First-principles data

* gas-phase ligand exchange between TaF5 and Si2H6 to form TaHF4 and SiH3SiH2F: transition-state theory with Eckart tunneling on r2SCAN-D4//ωB97X-D3(BJ) (remark: not checked against measurements) log10(k∞/cm³ molecule⁻¹ s⁻¹) at 100 °C -23.9, log10(k∞/cm³ molecule⁻¹ s⁻¹) at 200 °C -21.9, log10(k∞/cm³ molecule⁻¹ s⁻¹) at 300 °C -20.5, log10(k∞/cm³ molecule⁻¹ s⁻¹) at 400 °C -19.5
* gas-phase reaction Ta(NtBu)Et3 → Ta(NtBu)Et2 + Et: a collision-limit estimate on r2SCAN-D4//PBE0-D3(BJ) (remark: not checked against measurements) log₁₀ of the upper-bound high-pressure-limit rate coefficient in s⁻¹ at 200 °C -12.2, log₁₀ of the upper-bound high-pressure-limit rate coefficient in s⁻¹ at 300 °C -6.7, log₁₀ of the upper-bound high-pressure-limit rate coefficient in s⁻¹ at 400 °C -2.8
* Br loss from SiHBr* to give SiH* and Br* on the Si-terminated (10-11) facet of hexagonal-phase MoSi2: optB88-vdW//rev-vdW-DF2 (remark: the same calculation in rev-vdW-DF2 missed its lab check) barrier height from the adsorbed reactant to the transition state 0.37 eV
* MoO2(CH3)I adsorbed on Mo(111): rev-vdW-DF2 Mo–I bond length in the adsorbate 3.02 angstrom, r_max(Mo–O), adsorbate-internal bonds 2.03 angstrom
* intermetallic ScAl (#221), Sc_Al-V_Al pair: r2SCAN + transition-state theory with r2SCAN vibrations (remark: this method missed its lab check on diffusion in compounds; uses lower magnetic states in which it wasn't relaxed) log10 Dd (Dd in cm²/s, diffusivity of the defect itself, T = 300 °C) -17.0
* the reaction cyclo[CH2CH2CH2CH2CH2]* → cyclo[CH2CH2CH2CH2CH]* + H* on Ni-terminated δ-Ni2Si(100) (axes b < a < c): rev-vdW-DF2 (remark: not checked against measurements) energy of reaction with all species adsorbed separately 0.24 eV
* decomposition of adsorbed Ta(NH)F4 to adsorbed Ta(NH)F3 and adsorbed F on the nitrogen-terminated (10-11) face of ε-TaN: optB88-vdW//rev-vdW-DF2 (remark: this method puts whole depositions too far uphill) energy of reaction with all species adsorbed separately -1.20 eV
* (0001) surface of β-Si3N4 terminated by Cl (6.0 nm⁻²) and NH (6.0 nm⁻²), etch step (*N)2(*NH)SiCl + HF(g) + NH3(g) → (*N)2(*NH)SiF + HCl(g) + NH3(g) (HF replacing Cl, with NH3 as the proton's relay), 1.50 nm² supercell: HSE06-D3(BJ)//r2SCAN+rVV10 with a CCSD(T) cluster correction (remark: not checked against measurements) total adsorption energy of the two co-adsorbed reactants (negative for exothermic adsorption) -0.72 eV, energy of the separated products relative to the separated reactants -0.56 eV